Simulation summary

Compound & Symmetry & Case & Theory & Distance from Zr to its farthest first-shell neighbor [Å] & Volume change [%] \\
\hline
Zr$_{2}$Ta$_{2}$C$_{3}$ & C2/m & at a pressure of 4.5 GPa & r2SCAN & 2.349 & -1.971 \\